We ran rev-vdW-DF2 on the band of the Si-O stretch of O bonded to Hf and Si (mixed with the Hf-O stretch of O bonded to Hf and Si; one mode per cell) at the reacting site before the step O-HfCl3* + MeNH2 → O-HfCl2(NHMe)* + HCl (earlier: HfCl4 binds at O-H and loses Cl as HCl) on hydroxylated α-cristobalite SiO2(101) (single silanols, 4.9 OH/nm²) (cell area 1.6 nm²) (remark: not checked against measurements) and found that its IR intensity per cell with the field normal to the surface is 370 km/mol.